Simulation summary

- α-GeTe in R3m, +1% uniaxial deformation along [11-20]: PET-MAD-S 1.6 (machine-learned potential) lowest optical-branch frequency at the BZ center (negative for an imaginary mode) 105.4 cm⁻¹
- Ga2SbAs in P3m1, +3% biaxial strain in the (0001) plane: DFT-PBE theoretical bandgap energy 0.00 eV [measured: unstrained GaAs0.5Sb0.5 (alloy, F-43m): band gap = 0.81 eV]
- SrO2 in I4/mmm: DFT-PBE volumetric mass density 4.562 g/cm³, avg. NN distance rNN 1.886 Å, a 3.572 Å, lattice parameter c 6.825 Å, avg. 1NN shell distance (O site) 1.510 Å [measured: density = 4.78 g/cm³, a = 5.03 Å (CaC2 type, larger face-centred tetragonal cell)]
- Cu3NbSe3S in R3m: DFT-PBEsol hole effective mass mh* harmonically averaged over directions 0.569 m0
- Ga3Al2NP4 in R3m: DFT-PBEsol formation energy -0.40 eV atom⁻¹
- 2H-AlP: GFN1-xTB (tight binding) cell volume per atom 21.5 Å^3/atom
- Co2PdPtNi2 in P3m1, +1.6% uniaxial deformation along [0001]: SevenNet-0 (machine-learned potential) strain energy 3.018 meV/atom, applied uniaxial stress (σ > 0 for tension) 4.795 GPa
- ZnGaAlSe4 in I-4: DFT-r2SCAN a 5.568 Å, lattice parameter c 10.94 Å, volumetric mass density 4.683 g/cm³, avg. NN distance rNN 2.415 Å, shortest Al–neighbor distance in the first coordination shell 2.404 Å, d_max from Al to its first coordination shell 2.404 Å
- Zr3W3Al2C4 in P3m1: SCAN theoretical bandgap energy 0.00 eV
- cubic Ag2O in Pn-3m, strained +2.4% in shear between [001] and [110]: MACE-MPA-0+D3(BJ) (machine-learned potential) strain energy -0.018 meV/atom, shear component of the stress tensor -0.011 GPa
- TaNb2MoCo8 in R3m: DFT-PBEsol density of electronic states g(E) within roughly 0.4 eV on either side of the Fermi level 1.481 states/eV per atom, spin polarisation in the vicinity of the Fermi level -1.93 %, max. atomic spin moment ms 0.106 μB
- ordered Cd0.75Zn0.25S0.75Se0.25 in Pm, +0.75% uniaxial deformation along [010]: DFT-PBEsol cell volume per atom 24.2 Å^3/atom
- cubic HfO2 in Fm-3m: WC (remark: doubtful: it includes the strain energy of another functional's geometry) energy difference ΔE with respect to the P21/c phase 61.29 meV/atom
- 15R-SiC, (0001) in-plane biaxial strain of +2.4%, no out-of-plane cell relaxation: DFT-PBEsol (remark: without LO-TO splitting) highest-frequency Γ mode without LO–TO splitting 892 cm⁻¹ [measured: unstrained SiC (15R, R3m): highest zone-centre phonon = 965 cm⁻¹ (Raman)]
- Mo2SeTe3 in P3m1: DFT-PBE theoretical smallest valence-to-conduction band gap at the same k-point 0.908 eV
- ordered LiCoP0.25As0.75 in Amm2: MACE-MPA-0 (machine-learned potential) modulus of rigidity (Hill average) 34.57 GPa, Hill-averaged Young's modulus 87.49 GPa
- beta-Ge3N4 in P63/m, +2% biaxial strain in the (0001) plane: DFT-PBE a 8.320 Å, lattice parameter c 3.098 Å, volumetric mass density 4.899 g/cm³, avg. NN distance rNN 1.874 Å, shortest Ge–neighbor distance in the first coordination shell 1.872 Å, d_max from Ge to its first coordination shell 1.897 Å [measured: unstrained Ge3N4 (hexagonal): density = 5.25 g/cm³ (powder, 298 K); unstrained Ge3N4 (β, P63/m): a = 8.038, c = 3.074 Å]
- Nb2MnB2 in P4/mbm: DFT-r2SCAN (remark: doubtful: it includes the strain energy of another functional's geometry) formation energy -0.62 eV atom⁻¹
- AuPbO2 in P63/mmc, +1.6% uniaxial deformation along [0001]: DFT-PBE a 3.725 Å, lattice parameter c 12.64 Å, volumetric mass density 9.537 g/cm³, avg. NN distance rNN 2.115 Å, shortest O–neighbor distance in the first coordination shell 2.006 Å, d_max from O to its first coordination shell 2.006 Å
- Si2CGe in P3m1, +2% biaxial strain in the (10-10) plane, other dimensions held: PET-OMAD-S (machine-learned potential) strain energy 10.48 meV/atom, average in-plane stress (tensile positive) 5.369 GPa
- Li2TiMoO6 in R3, (11-20)-plane biaxial strain: -1.5%: DFT-PBE (remark: doubtful) electron effective mass 1.50 m0
- NiCo5Pd2 in P3m1, (0001)-plane biaxial strain: -1.5%: DFT (LDA) cell volume per atom 11.0 Å^3/atom
- ordered CrSe0.5Te0.5 in P4mm: DFT-PBEsol density of electronic states g(E) within roughly 0.2 eV on either side of the Fermi level 0.750 states/eV per atom, average Fermi velocity 2.304 10⁵ m/s, spin polarisation in the vicinity of the Fermi level 63.02 %, max. atomic spin moment ms 0.380 μB
- Cr2FeRuN in P4/mmm, +2% biaxial strain in the (110) plane: PET-OMat-S (machine-learned potential) cell volume per atom 11.1 Å^3/atom